Computed values

formula & symmetry & system & method & volume change [%] \\
\hline
hexagonal delafossite YCuO₂ & - & at a pressure of 5 GPa & DFT-r2SCAN & -3.683 \\
Al₅P₄As & I4̄ & at a pressure of 0.5 GPa & DFT-r2SCAN & -0.559 \\